Computed values

[HSE06 on r2SCAN geometries] SiC in P6₃mc, Cu replacing Si at an edge-type threading dislocation with an a-type Burgers vector, 4H polytype, Burgers vector 1/3⟨11-20⟩, line along [0001], glide plane (1-100), lowest core structure found, one defect per 10.1 Å of line (remark: not checked against measurements): (-2/-3) transition level above the bulk valence band maximum for the defect in bulk material = 2.74 eV